GGA-PBE run on Cu2InAlSe4 in P-3m1, (11-20) surface, 3.9 Å film finished: ionization energy = 5.70 eV
PBE0@PBE run on InGaN2 in Pmc21, (010) surface, 17.5 Å film finished: ionization energy = 6.25 eV
r²SCAN+D4 run on In2S3 in R-3m, nanosheet, 3 layers finished: ionization energy = 7.01 eV
GGA-PBEsol run on Bi2OSe2(100) surface in P4/nmm, 4.0 Å film finished: ionization energy = 5.50 eV
HSEsol run on TlVO3 in Pbcm, (010) surface, 21.9 Å film finished: ionization energy = 7.77 eV
rev-vdW-DF2 run on tellurobismuthite (Bi2Te3), nanosheet, 1 layer finished: ionization energy = 5.58 eV; vs lab value: Bi2Te3 (R-3m): ionisation energy = 5.3 eV (photoemission threshold)
GGA-PBE run on ordered In0.5Ga0.5Sb(11-20) surface in P3m1, 6.8 Å film finished: ionization energy = 4.89 eV
GGA-PBEsol run on Li2HfF6(10-10) surface in P-31m, 4.3 Å film finished: ionization energy = 8.68 eV